First-principles data

IrRh₄ in R3̄m, no. 166 / DFT-r2SCAN / E_form: -0.01 eV per atom
WC-type ZrSe in P-6m2, (11-20) surface, 21.2 Å film / PET-OMat-S (machine-learned potential) / surface energy per unit area: 1.14 J/m²
perovskite zinc metagermanate in Pnma, no. 62 / DFT-PBEsol / atomic volume: 9.4 Å^3/atom
ScTiNi in P6̄2m, no. 189, substitutional magnesium impurity at the scandium site (Mg_Sc), 1-in-9 replacement / r2SCAN+SOC (remark: doubtful: it includes the strain energy of another functional's geometry) / substitution energy: 0.65 eV
TiCr₆P₄ in P6̄m2, no. 187 / DFT-HSE06 (remark: doubtful: it includes the strain energy of another functional's geometry) / E_form: 0.00 eV per atom
Ru₄CoAl₅(110) slab in P4/mmm, no. 123, t_film = 6.3 Å / DFT-PBEsol / net magnetization: 0.07 μB per atom
CoNiCu₂ in P6̄m2, no. 187 / WC (remark: doubtful: it includes the strain energy of another functional's geometry) / E_form: 0.10 eV per atom
anatase (titanium dioxide), substitutional hydrogen impurity at the oxygen site (H_O), 12.5% H doping / PBEsol+U / M_tot per cell: 0.962 μB / largest local spin magnetic moment μ_spin: 0.425 μB
NbPd2 in Immm, (010) surface, 5.9 Å film / DFT-HSE06 / N(E) within ~0.2 eV of EF: 0.667 states/eV per atom
MoFeGa in P-62m / DFT-r2SCAN (remark: doubtful: the average over energy may be far from the value at the Fermi level itself, and can even change the other way) / N(E) within ~0.4 eV of EF: 0.524 states/eV per atom
Ta₄Rh₅In in P4/mmm, no. 123 / DFT-PBEsol / atomic volume: 15.5 Å^3/atom
Mg6Cd2Zn4Te3S9 in Pm / DFT-HSE06 / theoretical energy band gap: 1.44 eV
Nb₂CoSi₂ in C2/m, no. 12, substitutional aluminum impurity at the cobalt site (Al_Co), 1-in-6 replacement / DFT-HSE06 (remark: doubtful: it includes the strain energy of another functional's geometry) / substitution energy: 0.90 eV
Ga₂SiS in I4̄2d, no. 122, substitutional zinc impurity at the gallium site (Zn_Ga), 1-in-20 replacement / DFT (LDA) / theoretical largest spacing between adjacent energy levels near the Fermi level: 1.009 eV / theoretical HOMO-LUMO gap: 0.000 eV
L12 TiIr₃(311) slab, t_film = 3.5 Å / DFT-PBEsol / N(E) within ~0.2 eV of EF: 1.381 states/eV per atom
CaCuAl(100) slab in Pnma, no. 62, t_film = 7.0 Å / r2SCAN+D3(BJ)-ATM (remark: doubtful) / N(E) within ~0.2 eV of EF: 0.415 states/eV per atom
TiSn3SSe7 in P3m1, Sc substituting for Ti, 1 in 4 / rVV10 (remark: doubtful: the moment doesn't fit the electron count, so bands are partly filled on this k-mesh) / M_tot per cell: 0.774 μB / largest local spin magnetic moment μ_spin: 0.072 μB
Sc5SbBi4 in Immm, neutral Cu interstitial, 30-atom cell / DFT-r2SCAN / largest displacement magnitude among host-lattice atoms: 0.137 angstrom
TaPtSe2Te2 in Pm / DFT (LDA) / theoretical energy band gap: 0.00 eV
FrGaS₂ in C2/c, no. 15 / DFT-PBEsol / atomic volume: 31.1 Å^3/atom
LaIr₂GaGe in P4/nmm, no. 129 / PET-OMat-S (machine-learned potential) / lowest zone-center optical phonon frequency (negative if imaginary): 47.00 cm⁻¹
BaLaNO(112̄0) slab in R3m, no. 160, t_film = 11.3 Å / r2SCAN+rVV10 / E_vac − E_CBM: 1.13 eV
PtCo₅Al₆ in Cmmm, no. 65 / DFT-HSE06 / theoretical energy band gap: 0.00 eV
Ti₃MoSi₄ in Cmc2₁, no. 36 / MS-PBEl / N(E) within ~0.4 eV of EF: 0.560 states/eV per atom
KNaEuNbO₅ in P4/nmm, no. 129, substitutional tin impurity at the niobium site (Sn_Nb), 1-in-4 replacement / DFT-PBEsol / M_tot per cell: 23 μB / largest local spin magnetic moment μ_spin: 6.009 μB
Ca₅Pd₄Ag(110) slab in P4/mmm, no. 123, t_film = 9.9 Å / DFT-PBEsol / surface energy per unit area: 0.76 J/m²
MgYGaS4 in Imma, neutral Mg-on-Ga antisite, 28-atom cell / DFT-r2SCAN / average outward breathing displacement of the defect's nearest neighbours: 0.115 angstrom / largest displacement magnitude among host-lattice atoms: 0.127 angstrom
Ca₂Pd₆Ga in C2/m, no. 12 / vdW-DF3-opt1 / N(E) within ~0.4 eV of EF: 0.411 states/eV per atom
MoCoNi2Si5 in Imm2, (010) surface, 3.8 Å film / DFT-HSE06 / N(E) within ~0.2 eV of EF: 0.475 states/eV per atom
Hf₂CuGa in Fm3̄m, no. 225 / PET-OMat-S (machine-learned potential) / E_form: -0.27 eV per atom
Cu3Au-type NbIr₃, substitutional cobalt impurity at the iridium site (Co_Ir), 16.7% Co doping / DFT-r2SCAN / unit cell dimension a: 3.863 angstrom / mean distance between the dopant and its 12 nearest neighbours: 2.731 angstrom / relative change in mean atomic volume: -2.793 %
Ti4NbN5 in Fmmm / DFT-PBEsol / atomic volume: 9.6 Å^3/atom